Computed values

compound; symmetry; functional; remark; mean electron effective mass [m_e]
KLi2PS4; I-42m; HSE06; -; 0.60
Be2Cd3STe4; R3m; AM05; -; 0.14
RbInO2; R3m; PBEsol; -; 0.28
ordered BaO4I1.5Br0.5; C2; r2SCAN; doubtful; 1.43
KRb3SeTe; R3m; mBEEF; -; 0.36
ordered MgS0.2Te0.8; R3m; r2SCAN; -; 0.28
CuLaMgP2; P3m1; r2SCAN; -; 0.53
CaS2; Immm; N12; -; 0.35